First-principles data

Calculations on AuScZn (space group P-62m, no. 189) with r2SCAN yield a hyperbolic window width of 0.00 eV and an average interband ε₂ between 800 and 2500 nm of 33.